{"compound": "GaAs", "system": "copper dopant on a gallium site paired with a nitrogen dopant on an arsenic site", "method": "r2SCAN meta-GGA", "lowest energy found at a separation of 4.7 Å relative to the nearest-neighbor pair (charge state -2) [eV]": 0.24}
{"compound": "wurtzite AlN", "space_group": "P63mc", "system": "Ge on Al's site next to Ge on Al's site", "method": "r2SCAN meta-GGA", "lowest energy found at a separation of 4.37 Å relative to the nearest-neighbor pair (charge state +2) [eV]": -0.20}
{"compound": "Ge", "system": "substitutional carbon dopant paired with a substitutional antimony dopant", "method": "r2SCAN meta-GGA", "lowest energy found at a separation of 4.01 Å relative to the nearest-neighbor pair (charge state +1) [eV]": -0.06, "lowest energy found at a separation of 4.71 Å relative to the nearest-neighbor pair (charge state +1) [eV]": 0.00, "lowest energy found at a separation of 5.68 Å relative to the nearest-neighbor pair (charge state +1) [eV]": -0.02}
{"compound": "bixbyite In2O3", "space_group": "Ia-3", "system": "Si on In's site next to a vacancy of O", "method": "r2SCAN meta-GGA", "lowest energy found at a separation of 3.83 Å relative to the nearest-neighbor pair (charge state +3) [eV]": 1.36, "lowest energy found at a separation of 4.03 Å relative to the nearest-neighbor pair (charge state +3) [eV]": 1.38, "lowest energy found at a separation of 4.28 Å relative to the nearest-neighbor pair (charge state +3) [eV]": 1.20, "lowest energy found at a separation of 4.3 Å relative to the nearest-neighbor pair (charge state +3) [eV]": 1.17, "lowest energy found at a separation of 4.31 Å relative to the nearest-neighbor pair (charge state +3) [eV]": 1.47, "lowest energy found at a separation of 4.34 Å relative to the nearest-neighbor pair (charge state +3) [eV]": 1.15}
{"compound": "rutile GeO2", "space_group": "No. 136", "system": "silicon dopant on a germanium site paired with a vacancy on the germanium sublattice", "method": "r2SCAN meta-GGA", "remark": "Si_Ge–v_Ge(-4) may not be converged; Si_Ge–v_Ge can rearrange into a lower defect", "lowest energy found at a separation of 4.41 Å relative to the nearest-neighbor pair (charge state -4) [eV]": 0.23}
{"compound": "monoclinic HfO2", "space_group": "No. 14", "system": "barium dopant on a hafnium site paired with a scandium dopant on a hafnium site", "method": "r2SCAN meta-GGA", "lowest energy found at a separation of 4.54 Å relative to the nearest-neighbor pair (charge state -3) [eV]": 0.03}
{"compound": "zircon-type ZrSiO4", "system": "fluorine dopant on an oxygen site paired with a nitrogen dopant on an oxygen site", "method": "r2SCAN meta-GGA", "lowest energy found at a separation of 3.38 Å relative to the nearest-neighbor pair (charge state 0) [eV]": 0.36, "lowest energy found at a separation of 4.06 Å relative to the nearest-neighbor pair (charge state 0) [eV]": 0.21, "lowest energy found at a separation of 4.16 Å relative to the nearest-neighbor pair (charge state 0) [eV]": 0.38, "lowest energy found at a separation of 4.21 Å relative to the nearest-neighbor pair (charge state 0) [eV]": 0.17, "lowest energy found at a separation of 4.55 Å relative to the nearest-neighbor pair (charge state 0) [eV]": 0.37, "lowest energy found at a separation of 4.92 Å relative to the nearest-neighbor pair (charge state 0) [eV]": 0.34}
{"compound": "rhombohedral LaAlO3", "space_group": "No. 167", "system": "magnesium dopant on an aluminum site paired with a magnesium dopant on an aluminum site", "method": "r2SCAN meta-GGA", "lowest energy found at a separation of 5.36 Å relative to the nearest-neighbor pair (charge state -2) [eV]": -0.17, "lowest energy found at a separation of 5.37 Å relative to the nearest-neighbor pair (charge state -2) [eV]": -0.18}
{"compound": "beta-Si3N4", "space_group": "P63/m", "system": "Ge on Si's site next to P on Si's site", "method": "r2SCAN meta-GGA", "lowest energy found at a separation of 3.89 Å relative to the nearest-neighbor pair (charge state +1) [eV]": 0.09}
{"compound": "molybdenite (MoS2)", "space_group": "No. 194", "system": "oxygen dopant on a sulfur site paired with a tungsten dopant on a molybdenum site", "method": "r2SCAN meta-GGA", "lowest energy found at a separation of 3.98 Å relative to the nearest-neighbor pair (charge state 0) [eV]": 0.06, "lowest energy found at a separation of 4.61 Å relative to the nearest-neighbor pair (charge state 0) [eV]": 0.06, "lowest energy found at a separation of 5.08 Å relative to the nearest-neighbor pair (charge state 0) [eV]": 0.07}
{"compound": "4H-SiC", "system": "boron dopant on a carbon site paired with a vanadium dopant on a silicon site", "method": "r2SCAN meta-GGA", "lowest energy found at a separation of 3.15 Å relative to the nearest-neighbor pair (charge state 0) [eV]": 0.29, "lowest energy found at a separation of 3.61 Å relative to the nearest-neighbor pair (charge state 0) [eV]": 0.51, "lowest energy found at a separation of 4.4 Å relative to the nearest-neighbor pair (charge state 0) [eV]": 0.52}
{"compound": "ZnO", "system": "indium dopant on a zinc site paired with a nitrogen dopant on an oxygen site", "method": "r2SCAN meta-GGA", "lowest energy found at a separation of 3.23 Å relative to the nearest-neighbor pair (charge state 0) [eV]": 0.16, "lowest energy found at a separation of 3.79 Å relative to the nearest-neighbor pair (charge state 0) [eV]": 0.38, "lowest energy found at a separation of 4.57 Å relative to the nearest-neighbor pair (charge state 0) [eV]": 0.45}
{"compound": "A-La2O3", "system": "strontium dopant on a lanthanum site paired with an yttrium dopant on a lanthanum site", "method": "r2SCAN meta-GGA", "lowest energy found at a separation of 5.45 Å relative to the nearest-neighbor pair (charge state -1) [eV]": -0.01, "lowest energy found at a separation of 5.51 Å relative to the nearest-neighbor pair (charge state -1) [eV]": -0.04}
{"compound": "C", "space_group": "No. 227", "system": "substitutional beryllium dopant paired with a substitutional oxygen dopant", "method": "r2SCAN meta-GGA", "lowest energy found at a separation of 2.52 Å relative to the nearest-neighbor pair (charge state 0) [eV]": 3.34, "lowest energy found at a separation of 2.95 Å relative to the nearest-neighbor pair (charge state 0) [eV]": 3.48, "lowest energy found at a separation of 3.56 Å relative to the nearest-neighbor pair (charge state 0) [eV]": 4.41}
{"compound": "sapphire (Al2O3)", "system": "hafnium dopant on an aluminum site paired with a hafnium dopant on an aluminum site", "method": "r2SCAN meta-GGA", "lowest energy found at a separation of 3.85 Å relative to the nearest-neighbor pair (charge state +2) [eV]": 0.08}
{"compound": "2H-WSe2", "system": "chlorine dopant on a selenium site paired with a molybdenum dopant on a tungsten site", "method": "r2SCAN meta-GGA", "lowest energy found at a separation of 4.14 Å relative to the nearest-neighbor pair (charge state +1) [eV]": 0.04, "lowest energy found at a separation of 4.81 Å relative to the nearest-neighbor pair (charge state +1) [eV]": 0.04, "lowest energy found at a separation of 5.28 Å relative to the nearest-neighbor pair (charge state +1) [eV]": 0.04}
{"compound": "m-ZrO2", "system": "nitrogen dopant on an oxygen site paired with a titanium dopant on a zirconium site", "method": "r2SCAN meta-GGA", "lowest energy found at a separation of 4.63 Å relative to the nearest-neighbor pair (charge state -1) [eV]": 0.12, "lowest energy found at a separation of 4.94 Å relative to the nearest-neighbor pair (charge state -1) [eV]": 0.12}
{"compound": "InP", "system": "cadmium dopant on an indium site paired with phosphorus on the indium site", "method": "r2SCAN meta-GGA", "lowest energy found at a separation of 5.91 Å relative to the nearest-neighbor pair (charge state +1) [eV]": 0.22}
{"compound": "zinc-blende SiGe", "space_group": "F-43m", "system": "P on Si's site next to Sn on Ge's site, an ordered alloy", "method": "r2SCAN meta-GGA", "remark": "P_Si–Sn_Ge(+1) can rearrange into a lower defect", "lowest energy found at a separation of 4.6 Å relative to the nearest-neighbor pair (charge state +1) [eV]": 0.21}
{"compound": "wurtzite GaN", "space_group": "P63mc", "system": "O on N's site next to O on N's site", "method": "r2SCAN meta-GGA", "lowest energy found at a separation of 4.5 Å relative to the nearest-neighbor pair (charge state +2) [eV]": -0.16}
{"compound": "zinc-blende GaP", "space_group": "F-43m", "system": "Cd on Ga's site next to Mg on Ga's site", "method": "r2SCAN meta-GGA", "lowest energy found at a separation of 5.45 Å relative to the nearest-neighbor pair (charge state -2) [eV]": -0.13}
{"compound": "HfZrO4", "space_group": "No. 7", "system": "aluminum dopant on a hafnium site paired with a fluorine dopant on an oxygen site, alloy with ordered site occupancy", "method": "r2SCAN meta-GGA", "lowest energy found at a separation of 3.55 Å relative to the nearest-neighbor pair (charge state 0) [eV]": 0.31, "lowest energy found at a separation of 3.74 Å relative to the nearest-neighbor pair (charge state 0) [eV]": 0.42, "lowest energy found at a separation of 4.45 Å relative to the nearest-neighbor pair (charge state 0) [eV]": 0.35, "lowest energy found at a separation of 4.74 Å relative to the nearest-neighbor pair (charge state 0) [eV]": 0.45, "lowest energy found at a separation of 4.77 Å relative to the nearest-neighbor pair (charge state 0) [eV]": 0.41, "lowest energy found at a separation of 4.81 Å relative to the nearest-neighbor pair (charge state 0) [eV]": 0.49}
{"compound": "beta-Ga2O3", "space_group": "C2/m", "system": "Ge on Ga's site next to Si on Ga's site", "method": "r2SCAN meta-GGA", "lowest energy found at a separation of 4.34 Å relative to the nearest-neighbor pair (charge state +2) [eV]": -0.12}
{"compound": "α-SnO", "space_group": "No. 129", "system": "potassium dopant on a tin site paired with a nitrogen dopant on an oxygen site", "method": "r2SCAN meta-GGA", "lowest energy found at a separation of 4.24 Å relative to the nearest-neighbor pair (charge state -2) [eV]": -0.67, "lowest energy found at a separation of 4.41 Å relative to the nearest-neighbor pair (charge state -2) [eV]": -0.48}